{"compound": "La₂Cu₂O₅", "space_group": "Pbam", "method": "PBEsol+DMFT", "maximum PM-phase persistent d-shell moment [μB]": 0.777, "max. instantaneous d moment [μB]": 0.920}